{"formula": "otherwise H-terminated Si(110)", "case": "reaction AsH3(g) → AsH2* + H* (dissociative adsorption) at two top atoms that surface each other across a trough (bare Si and bare Si), 1.25 nm² cell", "xc": "r²SCAN+rVV10", "length of the new As-Si bond in the product [Å]": 2.40, "length of the new H-Si bond in the product [Å]": 1.49}